Compound, System, Theory, Remark, Result
gas-phase formation of MoH(O)2I and SiH3SiH2I from MoO2I2 and Si2H6 via ligand exchange, -, transition-state theory with Eckart tunneling on PW6B95-D3(BJ)//ωB97X-D3(BJ), not checked against measurements, "log10 of the rate constant in cm³ molecule⁻¹ s⁻¹ (100 °C, high-pressure limit) -29.3; log10 of the rate constant in cm³ molecule⁻¹ s⁻¹ (200 °C, high-pressure limit) -26.2; log10 of the rate constant in cm³ molecule⁻¹ s⁻¹ (300 °C, high-pressure limit) -24.2; log10 of the rate constant in cm³ molecule⁻¹ s⁻¹ (400 °C, high-pressure limit) -22.7"
t-phase ZrO2 (P42/nmc) with 12.5% Sb (cation-site basis) and 3.12% compensating O vacancies (O-site basis), "relaxed lattice parameters and positions (zero stress), one Zr28Sb4O62 SQS, no configurational averaging", DFT-PBEsol, "the same calculation in r2SCAN+rVV10 missed its lab check; the tetragonal cell is distorted, and is tetragonal only on average", energy relative to the polar Pca21 phase -25.1 meV per formula unit